formula; symmetry; functional; result
O6PbPt2; Pbcn, no. 60; r²SCAN; formation energy per atom -0.7 eV per atom
K4ORb2; I4/mmm, no. 139; r2SCAN, for the best-conducting or the mean polarisation; E_pl of the lowest plasmon mode (best-conducting or average polarization) 2.94 eV
ordered Mg0.25Zn0.75Se; I-42m, no. 121; r2SCAN+rVV10; atomic volume 23 A^3/atom
SrMn4Be10As10; C2/m; HSE; calculated energy band gap 0.8 eV
(11-21) C6ReW5 surface; P-62m, no. 189; r²SCAN; surface energy γ 3.9 J/m2
WMoTe4; Pmma; r²SCAN; atomic volume 27 A^3/atom
Sb4Te3; R-3m; r2SCAN+D4; formation energy per atom 0.0 eV per atom
Bi3O7Ti; C2221, no. 20; r²SCAN; "avg. imaginary dielectric constant from band-to-band transitions (800–2500 nm) 4.0; mean absorption cross section per unit volume of a small sphere in water at wavelengths from 700 to 1350 nm 5.8 μm² per μm³; mean absorption cross section per unit volume of a small sphere in water at wavelengths from 400 to 700 nm 3.8 μm² per μm³"